Calculated properties

| formula | space group | case | functional | remark | result |
|---|---|---|---|---|---|
| ruthenium | P6$_{3}$/mmc | interstitial oxygen atom paired with a substitutional phosphorus atom on the ruthenium site, periodic simulation cell of 96 sites | DFT-r2SCAN | - | O-P distance (in the most stable configuration found) 1.67 Å |
| diamond cubic Si | Fd-3m | Mo on Si's site, charge -1, 1 unpaired electron, no free-carrier scattering | HSE06 (partly with r²SCAN force constants) + T-matrix and Boltzmann transport | the same calculation in r2SCAN missed its lab check on dopants that give free carriers; leaves out scattering by the defect's spin or reorientation; from a small supercell, whose images affect the defect strongly; the force constants are rough | threshold defect concentration (lowering the lattice thermal conductivity at 300 K by 10%) 3.3e+18 cm⁻³; threshold defect concentration (lowering the lattice thermal conductivity at 300 K by 50%) 7e+19 cm⁻³ |
| HCl* → Cl* + H* on Si-terminated CoSi$_{2}$(111) with 9.9 Cl/nm² preadsorbed | - | simulation cell of 1.12 nm² in the surface plane | RPBE//rev-vdW-DF2 | the surface itself rearranges; the layer rearranges into a lower form than its reference; the layer has a lower arrangement that the search missed; counts from the reactant's rearranged layer; may include a further rebuilding of the surface | activation barrier from the adsorbed reactant 1.66 eV |
| an N vacancy with added H near the interface of Si3N4 on the polar faces of GaN | - | 3.9 Å into the GaN from interface 1, the Ga face, (0001), of GaN against Si3N4 | DFT-HSE06 | one site in one model; the passivant doesn't stay bonded at the defect; not checked against measurements | passivation reaction energy (negative if exothermic) exchanging atoms with H2 molecules (Fermi level at mid-gap of GaN) 0.13 eV |
| AlN (wurtzite), Mg content 12.5% and W content 4.17% of cation sites | - | fully relaxed, one Al$_{40}$Mg$_{6}$W$_{2}$N$_{48}$ SQS, lowest unconstrained polarization switching pathway found for 48 f.u. | DFT (LDA) | not checked against measurements | switching barrier 75.0 meV per formula unit |
| ZB gallium arsenide | - | Cl hopping between interstitial positions, path: the lowest for long-range travel, charge -1 | DFT-HSE06 | the same calculation in r2SCAN missed its lab check | migration volume (positive if pressure raises the barrier) 2.8 Å³; slope of the migration barrier with tensile biaxial strain in the (001) plane (minimum over orientations) -18 meV/%; slope of the migration barrier with tensile biaxial strain in the (001) plane (maximum over orientations) -8 meV/%; slope of the migration barrier with tensile strain under uniaxial stress along [110] (minimum over orientations) -60 meV/%; slope of the migration barrier with tensile strain under uniaxial stress along [110] (maximum over orientations) 43 meV/% |
| gas-phase reaction between VOCl$_{3}$ and HI yielding the addition product V(OH)Cl$_{3}$I | - | - | r²SCAN-D4//ωB97X-D3(BJ) | not checked against measurements | activation enthalpy at 298 K (from separated reactants, singlet path) 71.2 kJ/mol |
| HCHO* → HCO* + H* step on iridium(111) carrying 2.5 preadsorbed N,N'-dimethylacetamidinate (Me-amd) ligands per nm² | - | 1.61 nm² cell, Me-amd: N,N'-dimethylacetamidinate | rev-vdW-DF2 | - | C-H distance in the transition state (breaking bond) 1.18 Å; magnitude of the transition state's imaginary frequency (rigid slab) 154 cm-1; net Bader charge on the adsorbate in the transition state -0.54 e; zero-point correction to the forward barrier -0.07 eV |
| non-crystalline In–Ga–Zn oxide with [In]:[Ga]:[Zn] = 5:1:3 | - | In atom (bonded to 5 O and 1 H; to 5 O without the defect; 1.94 Å from the defect) at interstitial H (charge -1; as H on metal; nearest metals Zn at 1.7 Å, In at 1.9 Å, In at 2.7 Å, In at 3.3 Å and Ga at 3.3 Å) | LAK on r²SCAN geometries | such values missed their lab check, which had only other elements; a learned potential made the glass; usually not the lowest form at this charge | quadrupole coupling C_Q of ¹¹⁵In 212 MHz |
| single Zr adatom on freestanding 1H-MoS$_{2}$ monolayer with a vertical O_S + O_S substitutional pair | - | - | r²SCAN+rVV10 | not checked against measurements; assumes that the spin changes freely | barrier to pass through the sheet from where it lands 2.58 eV |
| HI* dissociation into H* and I* on F-precovered, Si-terminated tetragonal WSi$_{2}$(112) (14.5 F/nm²) | - | simulation cell of 1.24 nm² in the surface plane | RPBE//rev-vdW-DF2 | the layer has a lower arrangement that the search missed; the surface itself rearranges; counts from the reactant's rearranged layer; the top may be too high, as its layer is in a higher form than the reactant's; may include a further rebuilding of the surface | energy of the transition state relative to the gas-phase reactant 1.38 eV; energy of the transition state less that on the clean surface, both relative to the gas 1.27 eV |
| the reaction Al(CH3)3* → Al(CH3)2* + CH3* on Al-terminated Al3Ta(110) precovered with 17.2 Al per nm² | - | 1.4 nm² cell | RPBE//rev-vdW-DF2 | the surface itself rearranges; the clean surface was searched harder than the layer; it binds differently on the clean surface; the clean surface's value is doubtful | energy of the transition state less that on the clean surface, both relative to the gas 0.27 eV |